Computed values

Within r2SCAN+rVV10, the etch step H(g) → H (on the site's neighbour Si), with the surface's Si-Si parted (the first reaction of H• near the Si-Si back bond of (*Si)2(*SiH)SiH; biaxially strained by -2%) on dimerized Si(100)-(2×1) with one terminal Si-H bond per dimer atom (1.14 nm² cell) is found to have an outward dipole moment of the cell with the products adsorbed, relative to the unreacted surface of -0.06 e Å.